| crystal | space group | theory | volumetric mass density [g/cc] | avg. NN distance r$_{NN}$ [Å] | cell length a [Å] | lattice parameter c [Å] | Te-site bond length averaged over the 6 nearest neighbours [Å] |
|---|---|---|---|---|---|---|---|
| Pb$_7$SnTe$_8$ | P4/mmm, no. 123 | r2SCAN meta-GGA | 7.776 | 3.245 | 6.515 | 13.03 | 3.258 |